First-principles data

With PBEsol ΔSCF on r²SCAN+rVV10 geometries, we obtain for a surface Mo atom (bonded to O and 10 Mo, and to N of the adsorbate; 0.9 Å below the adsorbate-free surface's top heavy atom) beside reacted Ta(NMe2)5 (split into C8H24N4Ta (on Mo and O) and C2H6N (on Mo)) on Mo(110) surface with a 1/2 ML (2×1) oxygen overlayer in threefold sites (coverage 0.89 per nm²) (remark: its lab check passed, but had no case like this; other products may be lower) a Mo 3d5/2 binding energy (referenced to the Fermi level, calibrated to one measured line) of 228.11 eV and a Mo 3d5/2 relative binding energy (substrate line set to zero) of 0.21 eV.
Calculations on wurtzite AlN with Sc on 41.7% of the cation sites ((0001) film at +1% biaxial strain, one quasi-random Al28Sc20N48 cell) with r²SCAN+rVV10 yield an effective coordination number (ECN) of Al of 4.0, a mean bond length of aluminum atoms of 1.917 angstrom, an effective coordination number (ECN) of Sc of 4.0, a mean bond length of scandium atoms of 2.086 angstrom, an effective coordination number (ECN) of N of 3.8 and a mean bond length of nitrogen atoms of 1.969 angstrom.